Calculated properties

A Hf atom (bonded to 4 N, and to O of the surface) of intact adsorbed Hf(NEt2)4 on Ru(0001), with a quarter layer of O in hcp hollows (2×2) (coverage 0.57 per nm²) was studied in r2SCAN+rVV10, where its minimum bond distance r_min(Hf–N) equals 2.06 Å, its largest bond length d(Hf–N) equals 2.11 Å, its d(Hf–O_surf) equals 2.28 Å and its vertical offset Δz from the highest non-H atom of the pre-adsorption surface equals 2.4 Å.